La,Ti-codoped polar orthorhombic (Pca2_1) ZrO₂ with La on 6.25% and Ti on 3.12% of the cation sites and compensating vacancies on 1.56% of the O sites (0 GPa, one Zr₂₉La₂TiO₆₃ quasirandom supercell, lowest of the unconstrained ferroelectric switching paths found, 32 formula units) was studied in LDA (remark: not checked against measurements), where its switching barrier equals 10.4 meV per formula unit.

Within LAK on r²SCAN geometries, an O atom (bonded to 1 Ga and 2 Zn; 2.54 Å from the defect) at an O vacancy (charge 0; the missing O was bonded to 2 Ga and 1 Zn; nearest metals Ga at 1.4 Å, Ga at 1.6 Å, Zn at 2.2 Å, Ga at 3.3 Å and In at 3.3 Å) in low-density amorphous structure of InGaZnO₄ at 5.24 grams per cubic centimetre (remark: such values missed their lab check; a learned potential made the glass) is found to have a quadrupole coupling C_Q of ¹⁷O of 4.12 MHz.

Within PBEsol + non-self-consistent spin-orbit coupling on rescaled r²SCAN geometries, a self-supporting film (orientation (110), thickness 1.12 nm) of W (Im-3m, #229) (number of atomic layers: 5, T: 300 K, transport axis: [001]) (remark: not checked against measurements) is found to have a ballistic conductance per width of 16.2 G₀/nm, a ballistic conductance per cross-sectional area of 1.12 ×10¹⁵ S/m², a ratio to the bulk's ballistic conductance per area of 1.26 and a ratio to the bulk's conductivity (at the same constant relaxation time) of 1.00.

an isolated pair of neutral Li and Ga atoms (lowest electronic state found, head-on collision, by centre-of-mass energy) was studied in scalar-relativistic MP2 (remark: not checked against measurements), where its distance of closest approach (at 1 eV) equals 1.783 Å, its distance of closest approach (at 3 eV) equals 1.528 Å, its distance of closest approach (at 10 eV) equals 1.192 Å, its distance of closest approach (at 30 eV) equals 0.900 Å, its distance of closest approach (at 100 eV) equals 0.646 Å and its distance of closest approach (at 300 eV) equals 0.4413 Å.

A vacancy of Al in α-Al2O3 (R-3c) (charge 0, spin 3/2, about C3 symmetry, nucleus: O with 3 Al at 1.76 to 1.86 Å, 2.81 Å from the atom with the most spin, mean of 3 alike) was studied in HSE06 (remark: the ground state is unsure), where its isotropic ¹⁷O hyperfine coupling a equals -1.18 MHz, its axial ¹⁷O hyperfine coupling b (A∥ = a + 2b) equals -1.73 MHz, its quadrupole coupling eQVzz/h of ¹⁷O equals 2.66 MHz, its field-gradient asymmetry η equals 0.66, its net spin on the atom (in its Voronoi cell) equals 0.028 electrons and its net s spin on the atom (in its PAW sphere) equals 0.001 electrons.

hexagonal 2H-WS₂ (P63/mmc) with S sites 1.56% occupied by P (5.7×10²⁰ dopants/cm³) (neutral dopants periodically arranged in the layered bulk, cell fixed to the undoped r2SCAN+rVV10 one, spin-orbit interaction omitted) was studied in LAK on r²SCAN+rVV10 geometries (remark: not checked against measurements), where its Fermi level below the valence band edge equals 0.333 eV and its Fermi level below the conduction band edge equals 1.471 eV.

Within ωB97M-V/SMD//B3LYP-D4, the aqueous cleavage of the B-N bond of B(OH)2-NHB(NH2)2 (a cluster model of boron nitride) by F⁻ (1 M etchant, 3 more waters treated explicitly, associative channel) (remark: this method missed its lab check) is found to have an electronic energy of the reactant complex relative to the separated reactants of -47.2 kJ/mol, an electronic energy of the first transition state relative to the separated reactants (B-F forms) of -14.5 kJ/mol, an electronic energy of the first intermediate relative to the separated reactants (adduct) of -27.2 kJ/mol, an electronic energy of the second transition state relative to the separated reactants (H transfer) of 4.0 kJ/mol, an electronic energy of the second intermediate relative to the separated reactants (adduct) of -8.1 kJ/mol and an electronic energy of the third transition state relative to the separated reactants (H transfer) of 4.5 kJ/mol.

La replacing Dy (LaDy) in cubic Dy₂O₃ (at the 8a Wyckoff position with 6 O nearest neighbours, average distance 2.28 Å) was studied in r²SCAN with HSE06 band edges (remark: less sure for a partly filled d or f shell; the host's gap may be too narrow), where its transition level above valence band (0/-1) equals 5.31 eV and its transition level below conduction band (0/-1) equals 0.14 eV.

An ordered monolayer of the thiol C4H10S (R-SH → RS* + ½ H2, R = butyl) on (111) face of bare silver (areal density 5.56 nm⁻², 2-molecule supercell) was studied in rev-vdW-DF2 (remark: not checked against measurements), where its work function of the uncoated surface equals 4.77 eV.

Within r2SCAN, Sb substituting for Si at the coincidence interface of tetragonal MoSi2(110) with Ti-terminated TiN(111) (one solute atom per 0.71 nm², matched at 4:9 surface cells, rotated by 0.1°, TiN strained by 0.9% and 0.6%) (remark: not checked against measurements; an idealized interface, with no sites tried inside the TiN) is found to have a segregation energy from a substitutional site in bulk MoSi2 (negative if bound) (most stable site) of -0.56 eV.

Within rev-vdW-DF2, H2S adsorbed on bare Ni(111) (coverage 1.20 per nm², intact) (remark: the same calculation in r2SCAN+rVV10 missed its lab check; at best metastable, as a reacted form is lower in r2SCAN+rVV10) is found to have an adsorption energy (negative if bound) of -0.81 eV.

adsorbed N₂H₄ on Mo(110) with preadsorbed NH at 12.5 per nm² (simulation cell of 1.12 nm² in the surface plane) was studied in rev-vdW-DF2, where its shortest bond from adsorbate N to surface Mo equals 2.34 Å, its N-H bond length within the adsorbate equals 1.03 Å and its N-N bond length within the adsorbate equals 1.47 Å.

non-crystalline W₆₅C₃₅ (melted and then quenched) was studied in r²SCAN on PBEsol geometries (remark: some light atoms bonded to each other; a learned potential made the glass), where its density of states at the Fermi level equals 0.44 states/(eV atom).

Within ωB97M-V//ωB97X-D3(BJ), gaseous AlCl2(AsH3) (name: (arsine)dichloroaluminium) is found to have a Al 3s share of the extra electron's orbital in the fragmented anion of 53 %, a Cl 3p share of the extra electron's orbital in the fragmented anion of 23 %, a Al 3p share of the extra electron's orbital in the fragmented anion of 19 %, a share of the extra electron's orbital in the fragmented anion that lies outside the free atoms' occupied shells of 5 % and a root-mean-square radius of the extra electron's orbital in the fragmented anion of 2.1 Å.

Within ωB97X-D3(BJ), the reactant complex of the gas-phase oxidative addition Ir(acac)(CO) + HCl → IrH(acac)Cl(CO) (singlet; acac: acetylacetonate) is found to have a Cl-H distance (bond that the reaction breaks) of 1.30 Å, a Cl-H Mayer bond order (bond that the reaction breaks) of 0.93, a Ir-Cl distance (bond that the reaction forms) of 2.36 Å, a Ir-Cl Mayer bond order (bond that the reaction forms) of 0.50, a Ir-H distance (bond that the reaction forms) of 2.75 Å and a Ir-H Mayer bond order (bond that the reaction forms) of 0.00.

Within HSE06 on r²SCAN geometries, an O atom (bonded to 2 In, 1 Ga and 1 Zn at 1.86 to 2.20 Å) in amorphous In-Ga-Zn oxide (In:Ga:Zn = 2:1:2) (defect-free, quenched sample 2) (remark: such values missed their lab check; a learned potential made the glass) is found to have a quadrupole coupling C_Q of ¹⁷O of -2.51 MHz.

Within r²SCAN+rVV10, a free-standing Hf₀.₅Zr₀.₅O₂ slab (parent phase: monoclinic P21/c, orientation: (111), cation layers: 5) (ordered in alternate Hf and Zr planes, both in-plane lattice constants strained by -1.5%, zero adsorbate coverage) (remark: not checked against measurements) is found to have a spacing between cation layers 1 and 2 (counted from the face with the higher vacuum level) of 2.860 Å, a spacing between cation layers 2 and 3 (counted from the face with the higher vacuum level) of 2.869 Å, a spacing between cation layers 3 and 4 (counted from the face with the higher vacuum level) of 2.869 Å and a spacing between cation layers 4 and 5 (counted from the face with the higher vacuum level) of 2.861 Å.

Within PBEsol ΔSCF on r²SCAN geometries, a defect pair of F replacing C and a vacancy on the C sublattice (FC–VC) in 4H-CSi (P6₃mc, #186) (4H polytype, charge -1, on the C site with 4 Si at 1.89 Å, atom: C with 4 Si at 1.85 to 2.20 Å, 2.8 Å from the defect) (remark: such values missed their lab check) is found to have a core-level C 1s binding-energy shift (relative to the same site in the perfect crystal) of -0.80 eV and a core-level C 1s binding-energy shift (relative to the mean over C's sites in the perfect crystal) of -0.83 eV.

Within transition-state theory on rev-vdW-DF2//r²SCAN+rVV10, the reaction N-H* + Ru(tmm)(CO)3 → N-Ru(CO)3(tmm·H)* (Ru(tmm)(CO)3 = tricarbonyl(trimethylenemethane)ruthenium) at a full inhibitor layer of benzoic acid (bound by PhCOOH + NH2* → C7H5O2* + NH3; 4.3 per nm²) on a-Si₃N₄ slab terminated by NH₂ (4.3 nm⁻²) and NH (4.3 nm⁻²) (at a gas pressure of 10 Pa, in a 1.16 nm² simulation cell) (remark: not checked against measurements; from a constrained structure, not a true saddle; its edge-sharing tetrahedra may be unusually reactive; one patch of a glass that a learned potential made; the slab has a lower form; with estimated vibrations) is found to have a Arrhenius activation energy of the reaction from the adsorbed state (250 °C) of 5.07 eV, a log10 of the rate constant of the reaction from the adsorbed state in s⁻¹ (250 °C) of -35.6 and a log10 of the reaction probability per collision (250 °C) of -50.0.

the aqueous oxidation of the Si-Si bond of SiH3-SiH3 (a cluster model of silicon) by H2O2 with HCl (3 additional explicit water molecules, 1 M preassociated etchant, single-step oxidation) was studied in LC-ωPBE-D3(BJ)/SMD//B3LYP-D4 (remark: this method missed its lab check), where its Gibbs energy barrier at 25 °C (largest rise from the reactants or any minimum reached first) equals 163.9 kJ/mol and its log10 of the Eyring rate per bond in s⁻¹ (25 °C, 1 mol/L of preassociated etchant) equals -15.9.

Within r²SCAN+rVV10, one adsorbed F atom on an Ti(0001) substrate (remark: not checked against measurements) is found to have an adsorption energy from the free atom (negative if bound) of -6.577 eV.

Within transition-state theory on rev-vdW-DF2//r²SCAN+rVV10, the reaction HfCl4 → HfCl3* + Cl* at a full inhibitor layer of 1-octanethiol (bound by OctSH → C8H17S* + ½ H2; 6.1 per nm²) on bare Cu(111) (1.48 nm² cell, gas at 10 Pa) (remark: not checked against measurements; from a constrained structure, not a true saddle; the inhibitors move aside, over an unknown barrier; with estimated vibrations) is found to have a Arrhenius activation energy of the reaction from the adsorbed state (250 °C) of 3.59 eV, a log10 of the rate constant of the reaction from the adsorbed state in s⁻¹ (250 °C) of -21.8 and a log10 of the reaction probability per collision (250 °C) of -36.6.

a free-standing (0001) film of 10 cation layers cut from α (corundum, R-3c) Ga2O3 (indexed on a 5.0 × 5.0 × 13.4 Å cell, bare) was studied in r²SCAN+rVV10 (remark: this method missed its lab check), where its change from the bulk in the spacing between cation layers 1 and 2 (counted from the surface, mean of both faces) equals -20.5 %, its change from the bulk in the spacing between cation layers 2 and 3 (counted from the surface, mean of both faces) equals 2.8 %, its change from the bulk in the spacing between cation layers 3 and 4 (counted from the surface, mean of both faces) equals 0.9 %, its change from the bulk in the spacing between cation layers 4 and 5 (counted from the surface, mean of both faces) equals -0.4 % and its change from the bulk in the spacing between cation layers 5 and 6 (counted from the surface, mean of both faces) equals -0.1 %.

Within ωB97X-D3(BJ), gaseous GaH3(NCMe) (name: (acetonitrile)trihydridogallium) is found to have a zero-point energy of 1.842 eV.

the reaction Ru(CH2CHCH2)* + O* → Ru(CH2CCH2)* + OH* on Ru(0001) was studied in optB88-vdW//rev-vdW-DF2 (remark: the same calculation in rev-vdW-DF2 missed its lab check), where its activation barrier from the separately adsorbed reactants equals 1.94 eV.

a shorted capacitor of wurtzite AlN (0001) between NbO2-ended SrNbO3(001) electrodes (8 cation planes thick, cubic perovskite SrNbO3 strained to fit the film, abrupt single-domain model) was studied in TASK on r²SCAN+rVV10 geometries (remark: the same calculation in HSE06 missed its lab check; the electrode is strained by up to 5.7%; an electrode reconstructed), where its electron barrier (interface that the polarization points away from) equals 3.15 eV, its electron barrier (interface that the polarization points toward) equals 2.68 eV, its hole barrier (interface that the polarization points away from) equals 2.84 eV and its hole barrier (interface that the polarization points toward) equals 3.32 eV.

OZr₃ (R-3c, #167) (after r2SCAN structural relaxation) was studied in LAK + Boltzmann transport with a constant mean free path (remark: the same calculation in r2SCAN missed its lab check; so anisotropic that a polycrystal's value can lie far from the mean), where its apparent carrier density from the size of the mean Hall coefficient at 295 K equals 0.920 ×10²² cm⁻³ and its Hall mobility at 295 K per nm of mean free path equals 1.87 cm²/(V s).

electron-attachment-induced SiCl₃ loss from gas-phase Co(SiCl₃)(CO)₄ giving Co(CO)₄⁻ was studied in ωB97M-V//ωB97X-D3(BJ) (remark: not checked against measurements; far from the other functionals; the double hybrid and the other functionals disagree), where its thermochemical threshold energy at 0 K equals 0.28 eV.

Within HSE06, fluorite-type CoSi₂ (after r2SCAN structural relaxation) is found to have a product ρλ of resistivity and mean free path (constant mean free path) of 9.28 ×10⁻¹⁶ Ω m².

A self-supporting film (orientation (111), thickness 0.69 nm) of Al (Fm-3m, #225) (3 atomic layers thick, top surface covered by an ordered hydrogen overlayer at 7.3 atoms nm⁻², T = 300 K, current ∥ [1-21]) was studied in r2SCAN (remark: not checked against measurements; the adsorbed layer is unstable against desorbing as molecules), where its ballistic conductance per width equals 7.83 G₀/nm, its ballistic conductance per cross-sectional area equals 0.878 ×10¹⁵ S/m², its ratio to the bulk's ballistic conductance per area equals 0.617, its ratio to the bulk's conductivity (at the same constant relaxation time) equals 0.392 and its ratio to the clean film's ballistic conductance (along the same crystal direction) equals 0.715.

gaseous SnF4(CO) (name: carbonyltetrafluorotin) was studied in r²SCAN-D4//ωB97X-D3(BJ) (remark: not checked against measurements; DFT may falsely share the charge between the ion's pieces), where its adiabatic ionization energy (the cation is in loosely held pieces) equals 11.94 eV.

Within rev-vdW-DF2//PBE0-D3(BJ), the gas-phase reaction Al(N(CH3)2)Br2 → Al(N(CH3)2)Br + Br (remark: not checked against measurements) is found to have a reaction enthalpy at 298 K of 402.3 kJ/mol.